## Bi<sub>2</sub>Te<sub>3</sub> (R-3m), two-dimensional structure, 2 ML
optB88-vdW results
ionisation energy: 5.23 eV
experimental value: Bi2Te3 (R-3m): ionisation energy = 5.3 eV (photoemission threshold)